DFT results

According to r2SCAN, tetragonal SrPt3Ga4 [No. 123] has an E_f of -0.79 eV atom⁻¹.

According to r2SCAN, trigonal Hg4SnPb3S4 [No. 156] has an E_f of -0.31 eV atom⁻¹.

According to OFR2, cubic Hf3TaCN3 [No. 221] has an E_f of -1.58 eV atom⁻¹.

At the BEEF-vdW level, tetragonal ZnAg3Zr4Bi4 [No. 107] shows an E_f of -0.16 eV atom⁻¹.

At the HSE06 level, low-temperature orthorhombic La2CuO4 shows an E_f of -2.62 eV atom⁻¹.

At the OFR2 level, cubic MnAu2Ga [No. 225] shows an E_f of -0.12 eV atom⁻¹.

According to HSE06, rhombohedral Mg4Rh3Ir [No. 166] has an E_f of -0.54 eV atom⁻¹.

According to MACE-MPA-0 (machine-learned potential), orthorhombic K2AuBr2Cl2 [No. 65] has an E_f of -1.31 eV atom⁻¹.

According to HSE06, tetragonal Hf2CrIn [No. 123] has an E_f of 0.09 eV atom⁻¹.

At the PBEsol level, triclinic Ag2CdGeS2TeSe [No. 1] shows an E_f of -0.25 eV atom⁻¹.

According to TPSS, orthorhombic CaTi2O4 [No. 63] (remark: doubtful: it includes the strain energy of another functional's geometry) has an E_f of -3.04 eV atom⁻¹.

According to PBEsol, orthorhombic ZrSiSb2 [No. 38] has an E_f of -0.47 eV atom⁻¹.